When AgB (P63/mmc) is calculated with PBEsol, the electronic DOS in a window of about ±0.4 eV centered on the Fermi energy is 0.223 states/eV per atom.

We ran r2SCAN on P incorporated on the Ge sublattice in WGe (No. 198) (25% P-doped) and found that its electronic DOS in a window of about ±0.4 eV centered on the Fermi energy is 0.541 states/eV per atom.

We ran rev-vdW-DF2 on As incorporated on the Se sublattice in TaSe2 (No. 194) (1 in every 16 substituted) and found that its electronic DOS in a window of about ±0.4 eV centered on the Fermi energy is 0.671 states/eV per atom.

When Zn substituting for Be (13-fold site) in CdBe4Au3 (R3) (25% Zn) is calculated with PBE+D3(BJ), the electronic DOS in a window of about ±0.4 eV centered on the Fermi energy is 0.210 states/eV per atom.

When vanadium incorporated on the Ti sublattice (site 2 of 2) in HfZrTi2N4 (No. 119) (1 in every 8 substituted) is calculated with LDA, the electronic DOS in a window of about ±0.4 eV centered on the Fermi energy is 0.443 states/eV per atom, the DOS spin polarization near EF is 3.02 %, the total spin moment per cell is 0.950 Bohr magnetons and the largest local spin magnetic moment μ_spin is 0.890 Bohr magnetons.

When Cr incorporated on the Fe sublattice (site 2 of 3) in Fe3Co10Ni (No. 156) (11.1% Cr-doped) is calculated with PBEsol (remark: doubtful), the electronic DOS in a window of about ±0.4 eV centered on the Fermi energy is 1.185 states/eV per atom, the DOS spin polarization near EF is -28.99 %, the total spin moment per cell is 62.06 Bohr magnetons and the largest local spin magnetic moment μ_spin is 2.150 Bohr magnetons.

We ran PBEsol on HfNbAlC (No. 164) and found that its electronic DOS in a window of about ±0.4 eV centered on the Fermi energy is 0.341 states/eV per atom.

When HfTiC2 (P4/mmm) is calculated with TPSS, the electronic DOS in a window of about ±0.4 eV centered on the Fermi energy is 0.158 states/eV per atom.